Calculated properties

Crystal & Space group & Case & Functional & Remark & Energy of substitution [eV] \\
\hline
sodium aluminum telluride (NaAlTe$_{2}$) & Amm2, No. 38 & bismuth dopant on a tellurium site (4-fold site), 1 of 18 replaced & DFT-LDA & doubtful: it includes the strain energy of another functional's geometry & 1.14 \\